compound  system  theory  remark  result
gaseous ZnMe2(thf)  name: dimethyl(tetrahydrofuran)zinc  binary-encounter-Bethe (BEB) theory on G0W0 levels//ωB97X-D3(BJ)  not checked against measurements  70 eV total electron ionisation (EI) cross-section 21.9 Å²; 100 eV total electron ionisation (EI) cross-section 21.7 Å²; 200 eV total electron ionisation (EI) cross-section 17.9 Å²; 500 eV total electron ionisation (EI) cross-section 11.0 Å²; 1000 eV total electron ionisation (EI) cross-section 6.87 Å²
unsupported (110) nanosheet comprising 6 cationic layers of t-ZrO$_{2}$ (P42/nmc)  hkl for a 3.6 × 3.6 × 5.2 Å cell, surface substitution of 1 × (2 N for 3 O) per 26 Å² cell per side  HSE06 on r2SCAN+rVV10 geometries  this method missed its lab check; it may have no barrier to the lower form; only metastable; the k-mesh can miss a band edge  ionization energy from the bulk VBM averaged over both surfaces 9.04 eV